DFT results

Formula; Space group; Case; Theory; Magnetization M [μB per atom]
CsK2OsO4; I-4m2; (100) surface, 6.4 Å film; HSE; 0.12